Calculated properties

| Compound | Case | Method | Remark | Binding energy Eb of the carbon 1s level with respect to the vacuum level of the surface without adsorbates (calibrated to one measured line) [eV] |
|---|---|---|---|---|
| bare wurtzite ZnO(10-10) | C atom (in CH3; bonded to 3 H, and to Zn of the surface; one of 2 alike) of the adsorbed product of the step AlMe2* → AlMe* + Me* (earlier: AlMe3 monomer dissociates at its bond to Me), coverage 0.75 per nm² | r2SCAN ΔSCF on r2SCAN+rVV10 geometries | its lab check passed, but had no case like this; the product may have lower forms | 287.71 |